First-principles data

With rigid-ion Morse (force field), we obtain for cubic Ba3SnO5 (space group P-43m) a lowest optical phonon at the zone centre (negative if imaginary) of 56.92 cm⁻¹. Calculations on orthorhombic ordered Mg0.25Hg0.5Zn0.25Se (space group Aem2) with MACE-MPA-0 (machine-learned potential) yield a formation energy of -0.58 eV per atom. With DFT (PBEsol), we obtain for orthorhombic Zr2CoNi (space group Amm2) a volume of 15.9 Å³ per atom. Calculations on tetragonal Ta8Si (space group I4/mmm) with PET-OMat-S (machine-learned potential) yield a volume of 17.7 Å³ per atom.